{"formula": "CsI6K3Mg", "sg": "#167", "xc": "r²SCAN", "density ρ [g/cc]": 3.53, "decomposition energy (negative if stable) [meV atom⁻¹]": 38, "cohesive energy per atom [eV/atom]": 2.70}
{"formula": "Tc2Si", "sg": "I4/mmm", "xc": "r²SCAN", "V/N [Å³ per atom]": 13.2}
{"formula": "O40Sn4TcTi15", "sg": "#2", "xc": "r²SCAN", "calculated energy band gap [eV]": 1.43}
{"formula": "CsSr3Nb8O16", "sg": "P21/m", "xc": "r²SCAN", "density ρ [g/cc]": 5.87, "decomposition energy (negative if stable) [meV atom⁻¹]": 2, "cohesive energy per atom [eV/atom]": 6.49, "Fermi-level density of states [per eV per atom]": 0.08}